Simulation summary

Within DD-PBE0, substitutional Cl at the O site in amorphous InGaZnO4 quenched at 270 K/ps (at an O site originally bonded to Ga at 1.82 Å, Ga at 1.84 Å, In at 2.31 Å, Fermi level at the conduction band minimum, against ½Cl2 and ½O2) (remark: a learned potential made the glass; not checked against measurements; one site in one model; may include the glass's own relaxation; includes a lasting rearrangement of the glass) is found to have a charged-state formation energy (q = -1) of 2.59 eV.